At the scalar-relativistic CCSD(T) level, an isolated neutral I–Hf atom pair (for the lowest-energy unrestricted determinant found) (remark: unlike r2SCAN's) shows a N↑ − N↓ at 1.6 Å separation of 1.

According to HSE06 on r2SCAN geometries, an In atom (neighbours O at 2.05, 2.10, 2.11, 2.18 and 2.38 Å; nearest metal In at 3.10 Å; 3.86 Å from the defect) at an O vacancy (charge +1; the missing O was bonded to 2 In and 1 Ga; nearest metals In at 1.8 Å, In at 2.1 Å, Ga at 2.3 Å, In at 3.0 Å and Ga at 3.4 Å) in a-InGaZnO (In:Ga:Zn = 3:2:1) (remark: not checked against measurements; a learned potential made the glass; it may ionize in a larger cell; this method's Ga and In couplings were 30 to 70% too small in two measured radicals; the isotropic part lacks core polarization; this form is never the stable one in HSE06) has a ¹¹⁵In isotropic hyperfine coupling constant of 63.0 MHz, a smallest-magnitude principal value of the ¹¹⁵In hyperfine tensor of 62.2 MHz, a ¹¹⁵In HFCC (intermediate-magnitude principal component) of 62.2 MHz and a ¹¹⁵In hyperfine interaction along the principal axis of strongest coupling of 64.6 MHz.

According to HSE06 (relaxed in HSE06), N on O's site in amorphous In-Ga-Zn oxide (In:Ga:Zn = 1:1:2) (at an O site originally bonded to Ga at 1.84 Å, Ga at 1.88 Å, Zn at 1.97 Å, Fermi level at the conduction band minimum, against ½N2 and ½O2) (remark: a learned potential made the glass; not checked against measurements, and a related check on crystals missed; one site in one model; includes a lasting rearrangement of the glass) has a formation energy of the defect in the +1 charge state of 4.73 eV.

According to RPBE//rev-vdW-DF2, CH2CC adsorbed on Si-terminated TaSi2(10-12) (remark: the same calculation in rev-vdW-DF2 missed its lab check) has a formation energy referenced to gas-phase CH4 and H2 of 4.59 eV.

At the GGA-PBEsol level, tetragonal (P42/nmc) HfO2 with N on 1.56% of the anion sites and F on 1.56% of the anion sites (stress-free, Hf32O62NF cell) (remark: not checked against measurements; the tetragonal cell is distorted, and is tetragonal only on average; the atoms moved further after the cell was relaxed, which leaves some stress) shows a shortest axis of the pseudocubic unit cell of 5.051 Å, a median of the three pseudocubic lattice parameters of 5.051 Å and a largest of the three pseudocubic cell lengths of 5.171 Å.

According to HSE, t-ZrO2 (space group P42/nmc) co-doped with 6.25% Y and 6.25% Sc on cation sites plus 3.12% compensating V_O per O site (zero stress, one Zr28Y2Sc2O62 special quasirandom structure (SQS)) (remark: not checked against measurements; the tetragonal cell is distorted, and is tetragonal only on average) has an ε∞ (mean) of 4.61.

According to r²SCAN, an extra Ru atom in amorphous Ta50C25N25 (relaxed from the largest voids, mean over sites) (remark: a learned potential made the glass) has a Ru Bader charge in the transition state for the lowest-barrier migration hop of -0.34 e, a Bader volume of Ru at the saddle point of the lowest-barrier hop of 16.5 Å^3, a magnetic moment of Ru at the easiest hop's saddle of 0.0 Bohr magnetons and a nearest-neighbor distance of Ru at the saddle point of the lowest-barrier hop of 2.10 Å.

At the r²SCAN level, a-In-Ga-Zn-O (In:Ga:Zn = 3:1:1) containing an O_i defect (at a site where it rests at charge 0 as a peroxide ion, with O bonded to In at 2.19 Å, In at 2.24 Å, and O bonded to Zn at 2.05 Å, In at 2.21 Å, In at 2.22 Å, Fermi level at the conduction band minimum, against ½O2) (remark: a learned potential made the glass; not checked against measurements, and a related check on crystals missed; a single hole may be bound too weakly; one site in one model) shows a formation energy of the defect in the -1 charge state of 0.46 eV.

At the r²SCAN level, an O atom (bonded to 4 Zn at 2.00 to 2.07 Å) in amorphous gallium-zinc oxide (1:5 Ga:Zn) (quenched structure 1, no defects) (remark: such values missed their lab check; a learned potential made the glass) shows an electric quadrupole coupling constant C_Q of the O-17 nucleus of -3.89 MHz and an electric field gradient asymmetry parameter of 0.41.

According to ωB97M-V//ωB97X-D3(BJ), gaseous MoCl2I (name: dichloroiodomolybdenum) (remark: not checked against measurements) has an ionization energy without geometry relaxation of 9.00 eV, an adiabatic ionisation energy of 8.84 eV and an electron affinity (adiabatic) of 2.74 eV.

According to HISS, a Rh(Ga) center in indium gallium zinc oxide in P2/m (ordered cation arrangement, net magnetization 0 μB (q = +2), 1 μB (q = +1)) has a ΔQ (+2/+1) of 2.62 amu^½ Å and a largest atom displacement on changing charge state, +2/+1 of 0.17 Å.

At the DFT-LDA level, a parallel bilayer of ZrSe2 in AbC CaB stacking (sites lettered from the bottom, anions in capitals) (remark: not checked against measurements; rough, as the gap is nearly or fully closed) shows a ΔE relative to AbC AbC stacking of 93.46 meV per unit cell and an interlayer gap Δz between the interfacial atomic planes of 3.426 Å.

According to RPBE on r2SCAN geometries, Co migration by the vacancy mechanism in NbN in P-6m2 (on N's site, paired with a vacancy of N) (remark: not checked against measurements; a lower path may be missing; activation energies built on it missed their lab check) has a migration energy in the (001) plane of 2.88 eV and a highest saddle-point energy for solute jumps, relative to the most stable solute–vacancy pair of 0.32 eV.

According to DD-RSH-CAM, a Mo(i) center in gamma-indium(II) selenide in R3m has a nearest-neighbour Mo–Se distance, charge state +3 of 2.68 Å, a nearest-neighbour Mo–Se distance, charge state +2 of 2.69 Å and a nearest-neighbour Mo–Se distance, charge state +1 of 2.76 Å.

According to r2SCAN-D4//ωB97X-D3(BJ), dissociative electron capture by gaseous IrBr2 to give IrBr⁻ and atomic bromine (remark: not checked against measurements; a ground state's spin is unsure) has a thermochemical threshold at 0 K of 1.65 eV.

At the optB88-vdW on rev-vdW-DF2 geometries level, an ordered monolayer of the alcohol C12H26O (R-OH → RO* + ½ H2, R = dodecyl) on clean Mo(110) (4.09 molecules/nm², 2 per cell) (remark: this kind of calculation missed its lab check; such changes were mostly too negative; noisy by about 0.05 eV) shows a work function difference (coated minus uncoated) of -1.97 eV.